At the HSE06 on r2SCAN+rVV10 geometries level, Gd-substituted wurtzite AlN (16.7% cation-site substitution) ((0001) film, 0% biaxial strain, one Al40Gd8N48 SQS, lowest-barrier unconstrained switching path found, 48 f.u.) (remark: not checked against measurements) shows a switching barrier E_b of 60.1 meV per formula unit.
According to LAK ΔSCF on r2SCAN geometries, an O atom (neighbours Ga at 1.81 Å (which has 4 O), Zn at 1.94 Å (4 O), Ga at 1.98 Å (4 O); 2.94 Å from the defect) at an O vacancy (charge 0; the missing O was bonded to 1 In, 1 Ga and 2 Zn; nearest metals Ga at 1.6 Å, Zn at 1.7 Å, In at 2.4 Å, Zn at 2.6 Å and Zn at 3.3 Å) in amorphous multicomponent oxide with In, Ga and Zn cations in a mole ratio of 1:1:4 (remark: not checked against measurements; a learned potential made the glass) has an O 1s core-level binding energy shift relative to the O average in the defect-free film of -0.34 eV.
At the RPBE level, N2(ads) on clean W(110) (associative (non-dissociative) adsorption at 0.88 nm⁻²) (remark: the same calculation in r2SCAN+rVV10 missed its lab check) shows an E_ad (negative values indicate attraction to the surface) of -0.99 eV.
According to r2SCAN, an interstitial F atom (F_{i}) in niobium in Im-3m has a defect relaxation volume (216-site supercell) of 10.2 Å³, a d_min(defect–Nb) of 2.10 Å and a Bader charge on the F point-defect atom of -0.87 e.
At the B2GP-PLYP-D3(BJ)//ωB97X-D3(BJ) level, the SiI2 + O channel of gas-phase SiOI2 dissociation (remark: not checked against measurements) shows an energy required to break the bond at T = 0 K of 5.51 eV.
According to DD-r2SCAN, an interstitial H atom (H_{i}) in zinc-blende cadmium telluride (ground-state structure at each charge state q) (remark: not checked against measurements) has a (1+/1−) charge transition level above the VBM of 1.37 eV, a pressure derivative of the (+1/-1) level position above the valence-band maximum of -68 meV/GPa and a pressure coefficient of the energy separation from the (+1/-1) level up to the CBM of 151 meV/GPa.
At the a mean-field microkinetic model on optB88-vdW//rev-vdW-DF2 (worse than guessing on published processes) level, thermal ALD of Mo on Mo(110) from Mo(PhEt)2, then CH3CH2I, then H2 (doses: 10 Pa for 2 s then 100 Pa for 10 s then 100 Pa for 10 s, with 5 s purges, PhEt: ethylbenzene) (remark: this model missed its lab check; the model has no sink for the precursor's carbon, so any that stays limits growth; no growth of Mo, with solid C favoured; that may be false, as this functional puts deposition too far uphill) shows a net Mo GPC at 300 °C of 0.00 atoms/nm² and a net Mo GPC at 400 °C of 0.00 atoms/nm².
At the RPBE//rev-vdW-DF2 level, CCHCHCHC adsorbed on Ru(0001) (remark: the same calculation in rev-vdW-DF2 missed its lab check) shows a formation energy ΔE_f with respect to gaseous CH4 and H2 of 5.60 eV.
According to r2SCAN+rVV10//rev-vdW-DF2, the surface reaction SiF_ads → F_ads + Si_ads on the Si termination of PtSi(011) (unit cell with b < a < c) (remark: the same calculation in rev-vdW-DF2 missed its lab check) has an energy barrier for the surface reaction from the adsorbed initial state of 0.91 eV.
According to rev-vdW-DF2//r2SCAN+rVV10, the reaction O-SiMe2(NMe2)* + N2H4 → O-SiMe2(NHNH2)* + HNMe2 (co-reactant's ligand exchange; following O-H* + SiMe2(NMe2)2 → O-SiMe2(NMe2)* + HNMe2; the grafted Si is bonded to one O of the surface) on α-cristobalite SiO2(101) with 4.9 single Si-OH groups per nm² (1.63 nm² simulation cell) (remark: r2SCAN+rVV10 missed its lab check on barriers; a higher saddle may lie on the way) has an activation barrier from the adsorbed state of 1.32 eV, a transition state energy with respect to the isolated reactants of 0.47 eV and a reverse reaction barrier relative to the adsorbed product state of 0.57 eV.
At the LAK on r2SCAN geometries level, an O atom (bonded to 3 In and 1 Zn; 3.85 Å from the defect) at an O vacancy holding two H (charge 0; as two H on metals; the missing O was bonded to 2 In and 1 Ga; nearest metals Ga at 1.7 Å, In at 2.0 Å, In at 2.4 Å, Ga at 3.3 Å and Zn at 3.8 Å) in amorphous InGaZnO4 of low density (4.75 g/cm³) (remark: such values missed their lab check; a learned potential made the glass) shows a ¹⁷O C_Q of 1.41 MHz.
At the r2SCAN-D4//ωB97X-D3(BJ) level, the gas-phase dissociative electron attachment e⁻ + TaMeCl3 → TaMeCl2⁻ + Cl (remark: not checked against measurements; a ground state's spin is unsure) shows a minimum energy thermochemically required for the reaction at 0 K of 3.72 eV.
At the r2SCAN molecular dynamics level, a knocked-on nitrogen atom in silicon nitride (182-atom β-Si3N4 cell at 0 K, struck atom outside the threefold axes with 3 bonds to Si, driven away from one partner approx. 3° off their bond line, 54° from the direction of a bonded neighbour, polar angle 93° from c, N atom at forward distance 4.2 Å and lateral offset 0.2 Å) shows a peak kinetic energy of any non-PKA atom (11.9 eV recoil) of 1.1 eV, a peak kinetic energy of any non-PKA atom (14.3 eV recoil) of 1.3 eV, a peak kinetic energy of any non-PKA atom (17.2 eV recoil) of 1.4 eV, a peak kinetic energy of any non-PKA atom (18.8 eV recoil) of 1.5 eV and a peak kinetic energy of any non-PKA atom (20.6 eV recoil) of 1.4 eV.
According to rev-vdW-DF2//r2SCAN+rVV10, the reaction Hf(acac)* + F* + Sn(acac)2(g) → Hf(acac)2* + SnF(acac)(g) at a top Hf atom (originally bonded to 6 F) on HfF4(100) (in-plane supercell area: 1.52 nm2) (remark: not checked against measurements; a state may be metastable) has a reaction energy of the ligand's uptake of -0.19 eV.
According to LDA, wurtzite-structure GaN containing 4.17 at.% strontium and 4.17 at.% titanium relative to total cations (zero stress, one Ga44Sr2Ti2N48 special quasirandom structure (SQS), single-domain) (remark: not checked against measurements) has a C11 of 328 GPa, a C12 of 137 GPa, a C13 of 108 GPa, a C33 of 353 GPa and a C44 of 85 GPa.
At the r2SCAN+rVV10 level, the band of the Si-H stretch of SiH bonded to three C (12 modes per cell) on 4H-SiC(0001), with one H on each top Si atom (1.0 nm² cell) (remark: not checked against measurements) shows a per-cell infrared absorption intensity for light polarized normal to the surface of 210 km/mol.